{"compound": "Ag₂NbO₄Tl", "space_group": "I-42m, No. 121", "method": "PBEsol", "formation energy from the elements [eV per atom]": -1.32}
{"compound": "In2Ga3P4Sb", "space_group": "Cm", "method": "r2SCAN", "shortest P nearest-neighbour distance [angstrom]": 2.367, "distance from phosphorus to the furthest atom in its first coordination sphere [angstrom]": 2.564}